First-principles data

| formula | case | theory | remark | result |
|---|---|---|---|---|
| amorphous HfO$_2$ surface with an OH density of 6.7 nm⁻² | reaction O-H* + Hf(NMe2)4 → O-Hf(NMe2)3* + HNMe2 (Hf(NMe2)4 = tetrakis(dimethylamido)hafnium) at a full inhibitor layer of pyrrole (bound by pyrrole + OH* → C4H4N* + H2O; 3.3 per nm²), 1.19 nm² periodic slab, gas held at 10 Pa | transition-state theory on HSE06-D3(BJ)//r²SCAN+rVV10 | not checked against measurements; an unconfirmed saddle; one patch of a glass that a learned potential made; with estimated vibrations | log10(net TOF / s⁻¹) at 150 °C, without competing reactions -8.0; log10(net TOF / s⁻¹) at 250 °C, without competing reactions -7.9; log10(net TOF / s⁻¹) at 350 °C, without competing reactions -7.8 |
| bare (0001) face of ruthenium | reaction MoCl5 → MoCl4* + Cl* at a full inhibitor layer of trimethoxy(propyl)silane (bound by Si(nPr)(OMe)3 → SiC6H15O3* + ½ H2; 1.9 per nm²), 1.57 nm² periodic slab, gas held at 10 Pa | transition-state theory on rev-vdW-DF2//r²SCAN+rVV10 | not checked against measurements; an unconfirmed saddle; its electronic state is in doubt; the inhibitors move aside, over an unknown barrier; the product can fall back, so it assumes a further step that takes 1 s; with estimated vibrations | log10(net TOF / s⁻¹) at 250 °C, without competing reactions 0.0; log10(net TOF / s⁻¹) at 400 °C, without competing reactions 0.1; log10(net TOF / s⁻¹) at 550 °C, without competing reactions 0.2 |
| amorphous Si3N4 with 4.3 NH2 and 4.3 NH per nm² | reaction [C6H4N3]* + Mo(CO)6 → [C6H4N3]Mo(CO)5* + CO at a full inhibitor layer of benzotriazole (bound by benzotriazole + NH2* → C6H4N3* + NH3; 3.4 per nm²), 1.16 nm² cell, gas at 10 Pa | transition-state theory on ωB97M-V//r²SCAN+rVV10 | not checked against measurements; its edge-sharing tetrahedra may be unusually reactive; one patch of a glass that a learned potential made; other bonds change too; the slab has a lower form; with estimated vibrations | log10(net TOF / s⁻¹) at 150 °C, without competing reactions -12.2; log10(net TOF / s⁻¹) at 250 °C, without competing reactions -10.0; log10(net TOF / s⁻¹) at 350 °C, without competing reactions -8.4 |
| amorphous Al$_2$O$_3$ surface with an OH density of 7.2 nm⁻² | reaction [C5H7O2]* + MoCl5 → Cl* + [C5H7O2]MoCl4* at a full inhibitor layer of acetylacetone (enol) (bound by Hacac + OH* → C5H7O2* + H2O; 3.6 per nm²), less one molecule per cell,, 1.11 nm² periodic slab, gas held at 10 Pa | transition-state theory on optB88-vdW//r²SCAN+rVV10 | not checked against measurements; an unconfirmed saddle; one patch of a glass that a learned potential made; the product can fall back, so it assumes a further step that takes 1 s; the slab has a lower form; with estimated vibrations | log10(net TOF / s⁻¹) at 250 °C, without competing reactions -14.4; log10(net TOF / s⁻¹) at 400 °C, without competing reactions -14.6; log10(net TOF / s⁻¹) at 550 °C, without competing reactions -14.8 |
| amorphous SiO2 with 4.1 OH per nm² | reaction [C7H17NO2Si]H* + MoO2Cl2 → [C7H17NO2Si]MoO2Cl* + HCl at a full inhibitor layer of (3-aminopropyl)triethoxysilane (bound by APTES + H* → SiC7H18NO2* + C2H6O; 1.4 per nm²), 1.45 nm² cell, gas at 10 Pa | transition-state theory on HSE06-D3(BJ)//r²SCAN+rVV10 | not checked against measurements; one patch of a glass that a learned potential made; the slab has a lower form; with estimated vibrations | log10(net TOF / s⁻¹) at 250 °C, without competing reactions -2.7; log10(net TOF / s⁻¹) at 400 °C, without competing reactions -2.1; log10(net TOF / s⁻¹) at 550 °C, without competing reactions -1.7 |
| bare (110) face of tungsten | reaction HfI4 → HfI4* (between the inhibitors) at a full inhibitor layer of (dimethylamino)trimethylsilane (bound by SiMe3(NMe2) → SiC5H14N* + ½ H2; 2.0 per nm²), 1.48 nm² periodic slab, gas held at 10 Pa | transition-state theory on r²SCAN+rVV10 | not checked against measurements; from a constrained structure, not a true saddle; other bonds change too; the inhibitors move aside, over an unknown barrier; the top may be a constrained point on the way into the layer; with estimated vibrations | log10(net TOF / s⁻¹) at 150 °C, without competing reactions 1.8; log10(net TOF / s⁻¹) at 250 °C, without competing reactions 1.3; log10(net TOF / s⁻¹) at 350 °C, without competing reactions 1.0 |
| bare Mo(110) | reaction [C4H9S]* + InMe3 → Me* + [C4H9S]InMe2 (InMe3 = trimethylindium) at a full inhibitor layer of butanethiol (bound by BuSH → C4H9S* + ½ H2; 5.9 per nm²), 1.54 nm² cell, gas at 10 Pa | transition-state theory on r²SCAN+rVV10 | not checked against measurements; from a constrained structure, not a true saddle; other bonds change too; the top may be a constrained point on the way into the layer; with estimated vibrations | log10(net TOF / s⁻¹) at 150 °C, without competing reactions -31.5; log10(net TOF / s⁻¹) at 250 °C, without competing reactions -25.5; log10(net TOF / s⁻¹) at 350 °C, without competing reactions -21.4 |
| bare (111) face of copper | reaction Ru(EtCp)2 → C14H17Ru* + H* (by C-H scission; Ru(EtCp)2 = bis(ethylcyclopentadienyl)ruthenium) at a full inhibitor layer of butylamine (bound by BuNH2 → C4H10N* + ½ H2; 6.1 per nm²), 1.48 nm² periodic slab, gas held at 10 Pa | transition-state theory on optB88-vdW//r²SCAN+rVV10 | not checked against measurements; a surface atom is drawn up, over an unknown barrier; an inhibitor lifts off the surface, over an unknown barrier; from a constrained structure, not a true saddle; includes a rearrangement of the surface; the final products' energy is unknown; with estimated vibrations | log10(net TOF / s⁻¹) at 150 °C, without competing reactions -27.0; log10(net TOF / s⁻¹) at 250 °C, without competing reactions -21.9; log10(net TOF / s⁻¹) at 350 °C, without competing reactions -18.5 |
| amorphous Ta$_2$O$_5$ surface with an OH density of 4.7 nm⁻² | reaction O-H* + SiMe2(NMe2)2 → O-SiMe2(NMe2)* + HNMe2 (SiMe2(NMe2)2 = bis(dimethylamino)dimethylsilane), 1.27 nm² periodic slab, gas held at 10 Pa | transition-state theory on optB88-vdW//r²SCAN+rVV10 | r2SCAN+rVV10 missed its lab check on sticking probabilities; a lower path may exist; one patch of a glass that a learned potential made; the saddle may be that of another motion; the slab has a lower form; with estimated vibrations | log10(net TOF / s⁻¹) at 150 °C, without competing reactions 4.3; log10(net TOF / s⁻¹) at 250 °C, without competing reactions 4.3; log10(net TOF / s⁻¹) at 350 °C, without competing reactions 4.2; log10(net TOF / s⁻¹) at 450 °C, without competing reactions 4.1 |
| amorphous TiO$_2$ surface with an OH density of 4.1 nm⁻² | reaction [C2H3O2]* + HfCl4 → Cl* + [C2H3O2]HfCl3* at a full inhibitor layer of acetic acid (bound by AcOH + OH* → C2H3O2* + H2O; 4.1 per nm²), less one molecule per cell,, 1.46 nm² periodic slab, gas held at 10 Pa | transition-state theory on r²SCAN+rVV10 | not checked against measurements; one patch of a glass that a learned potential made; the product can fall back, so it assumes a further step that takes 1 s; with estimated vibrations | log10(net TOF / s⁻¹) at 150 °C, without competing reactions 2.0; log10(net TOF / s⁻¹) at 250 °C, without competing reactions 0.2; log10(net TOF / s⁻¹) at 350 °C, without competing reactions -2.0 |
| bare TiN(100) surface | reaction MoOCl4 → MoOCl3* + Cl* at a full inhibitor layer of aniline (bound by aniline → C6H6N* + ½ H2; 4.5 per nm²), less one molecule per cell,, 1.78 nm² periodic slab, gas held at 10 Pa | transition-state theory on rev-vdW-DF2//r²SCAN+rVV10 | not checked against measurements; the product can fall back, so it assumes a further step that takes 1 s; with estimated vibrations | log10(net TOF / s⁻¹) at 250 °C, without competing reactions -5.7; log10(net TOF / s⁻¹) at 400 °C, without competing reactions -4.4; log10(net TOF / s⁻¹) at 550 °C, without competing reactions -3.4 |
| native oxide of Co metal (wurtzite CoO(0001) model, 5.7 bridging OH groups per nm²) | reaction Ru(dmbd)(CO)3 → Ru(dmbd)(CO)2* + CO (Ru(dmbd)(CO)3 = tricarbonyl(2,3-dimethylbutadiene)ruthenium), 1.40 nm² periodic slab, gas held at 10 Pa | transition-state theory on HSE06-D3(BJ)//r²SCAN+rVV10 | r2SCAN+rVV10 missed its lab check on sticking probabilities; a lower path may exist | log10(net TOF / s⁻¹) at 150 °C, without competing reactions -13.6; log10(net TOF / s⁻¹) at 250 °C, without competing reactions -11.4; log10(net TOF / s⁻¹) at 350 °C, without competing reactions -9.9; log10(net TOF / s⁻¹) at 450 °C, without competing reactions -8.8 |
| Cu2O(100) with 5.6 bridging OH per nm² (a model of copper's native oxide) | reaction BuPO3H2 → O2P(OH)Bu* + H* (by O-H scission; BuPO3H2 = butylphosphonic acid), 1.43 nm² cell, gas at 10 Pa | transition-state theory on rev-vdW-DF2//r²SCAN+rVV10 | this method missed its lab check on sticking probabilities; a lower path may exist; the product can fall back, so it assumes a further step that takes 1 s; with estimated vibrations | log10(net TOF / s⁻¹) at 150 °C, without competing reactions -0.2; log10(net TOF / s⁻¹) at 250 °C, without competing reactions -3.3; log10(net TOF / s⁻¹) at 350 °C, without competing reactions -5.5; log10(net TOF / s⁻¹) at 450 °C, without competing reactions -7.0 |
| bare (111) face of platinum | reaction Ru(PhEt)(Et-chd) → Ru(Et-chd)* + PhEt* (Ru(PhEt)(Et-chd) = (1-ethyl-1,4-cyclohexadiene)(ethylbenzene)ruthenium), 1.07 nm² periodic slab, gas held at 10 Pa | transition-state theory on optB88-vdW//r²SCAN+rVV10 | r2SCAN+rVV10 missed its lab check on sticking probabilities; a higher saddle may lie on the way; an upper limit; crowded by its periodic images; its electronic state is in doubt; no saddle was found; the adsorbed molecule has a nearly broken bond | log10(net TOF / s⁻¹) at 150 °C, without competing reactions 4.2; log10(net TOF / s⁻¹) at 250 °C, without competing reactions 4.1; log10(net TOF / s⁻¹) at 350 °C, without competing reactions 4.1; log10(net TOF / s⁻¹) at 450 °C, without competing reactions 4.0 |